DFT results

formula; symmetry; case; method; remark; result
tetragonal Ba4ZnGa; P4/mmm, tetragonal; -; r2SCAN+rVV10; -; "EFG Vzz (Zn) 0.79 ×10²¹ V/m²; EFG asymmetry (Zn) 0.00; Zn quadrupolar coupling magnitude 2.34 MHz; highest pure quadrupole resonance frequency of zinc 0.703 MHz"
Ni3P(110) on top of PdSe2(001); -; -; r2SCAN+rVV10 with HSE06 band edges; this method failed a lab check: a barrier's change between two metals on one substrate; Schottky barrier Φn 0.25 eV
monoclinic Sr3Mn2PuO9; C2/m, monoclinic; -; r2SCAN+U shifted to the HSE06 gap; -; real part of the complex refractive index at 589 nm 2.16
tetragonal CaAgZnF6; P42nm, tetragonal; -; r2SCAN shifted to the HSE06 gap; -; absorption threshold for vertical transitions at α = 10 μm⁻¹ 2.56 eV
hexagonal LaPtSi; P-6m2, hexagonal; -; r2SCAN; -; "EFG Vzz (Pt) 33.0 ×10²¹ V/m²; EFG asymmetry (Pt) 0.00"
monoclinic KH2PO3S; Cm, monoclinic; -; r2SCAN; -; "root-mean-square displacement of K along one axis at 298 K 0.156 Å; root-mean-square displacement of H along one axis at 298 K 0.161 Å; root-mean-square displacement of P along one axis at 298 K 0.108 Å; root-mean-square displacement of O along one axis at 298 K 0.134 Å; root-mean-square displacement of S along one axis at 298 K 0.138 Å"
monoclinic CsAuPuTe3; P21/m, monoclinic; -; r2SCAN+rVV10; -; "average partial charge on cesium by Bader partitioning 0.77 e; average partial charge on gold by Bader partitioning -0.37 e; average partial charge on plutonium by Bader partitioning 1.61 e; average partial charge on tellurium by Bader partitioning -0.67 e"
Rb2KHg3F12; P-1; -; HSE06; -; "magnitude of the largest Hg magnetic moment within atomic spheres 0.36 μ_B; magnitude of the largest F magnetic moment within atomic spheres 0.18 μ_B"
tetragonal Nb4Ru5Ir4; I4/m, tetragonal; -; r2SCAN; -; "Ir quadrupolar coupling magnitude 26.3 MHz; highest pure quadrupole resonance frequency of iridium 13.6 MHz"
monoclinic Ba2Ni2Zn; C2/m, monoclinic; -; r2SCAN+rVV10; -; "E_coh per atom 3.30 eV per atom; density of states at the Fermi level 0.83 per eV per atom; band value of the electronic specific heat coefficient 9.85 mJ/(mol K²); density ρ 5.35 g/cm^3"
tetragonal LaScPt2Zn; I-4m2, tetragonal; -; r2SCAN; -; "EFG Vzz (Pt) -31.4 ×10²¹ V/m²; EFG asymmetry (Pt) 0.99"
KTm2Cu3Se5; Cmcm; neutral Tm vacancy, Tm-rich; r2SCAN; ends as another defect, in which one Cu atom has left its own site and ends 1.6 Å from the empty one; E_form 5.71 eV
tetragonal Co8Ir; I4/mmm, tetragonal; -; r2SCAN+SOC; -; "magnetocrystalline anisotropy K -1.50 MJ/m³; magnetic anisotropy energy (MAE) -0.12 meV per magnetic atom"
monoclinic ZnSn2Se4; C2, monoclinic; -; r2SCAN+rVV10 shifted to the HSE06 gap; -; coefficient of direct absorption for 589 nm light 25 per μm
hexagonal Y8PtIn3; P63mc, hexagonal; -; r2SCAN; -; "EFG Vzz (Pt) 13.4 ×10²¹ V/m²; EFG asymmetry (Pt) 0.00"
monoclinic AgMnH2Cl8; C2/m, monoclinic; -; r2SCAN+U+rVV10 shifted to the HSE06 gap; -; coefficient of direct absorption for 589 nm light 16 per μm
tetragonal Y2Pt3GaSi4; P-4m2, tetragonal; -; r2SCAN; -; Pugh ratio (K/G) 4.15
monoclinic TlOsOBr4; C2/m, monoclinic; 189Os nuclear gamma resonance (NGR) spectrum; r2SCAN+rVV10; -; "Mössbauer quadrupole coupling of osmium -11.91 mm/s; EFG Vzz (Os) -16.7 ×10²¹ V/m²; EFG asymmetry (Os) 0.22"
tetragonal Sr3Zn; P4/mmm, tetragonal; -; r2SCAN; -; magnetic moment 0.00 μB per atom
rhombohedral Y4AgAu2; R-3m, rhombohedral; -; r2SCAN; -; "EFG Vzz (Au) 4.84 ×10²¹ V/m²; EFG asymmetry (Au) 0.00; Au quadrupolar coupling magnitude 64.0 MHz; highest pure quadrupole resonance frequency of gold 32.0 MHz"
SrIrF6; R-3; -; r2SCAN; -; "Ir quadrupolar coupling magnitude 911 MHz; highest pure quadrupole resonance frequency of iridium 455 MHz"
SrAgSb; P-62m; -; r2SCAN+rVV10; -; EFG asymmetry (Ag) 0.15
NbMoIrPt; Pmmm; 193Ir Mössbauer spectrum; r2SCAN; -; "quadrupole splitting ΔEQ of Ir -0.93 mm/s; EFG Vzz (Ir) -6.00 ×10²¹ V/m²; EFG asymmetry (Ir) 0.20"
monoclinic CsV4S8; C2, monoclinic; -; r2SCAN; -; formation energy from the elements -1.19 eV per atom